1. Ni4ZnO5, slab cut parallel to the (001) plane, approximately 7 Å thick, {110} in cubic notation, with cobalt replacing the outermost nickel: r²SCAN maximum site-projected spin moment 2.593 Bohr magnetons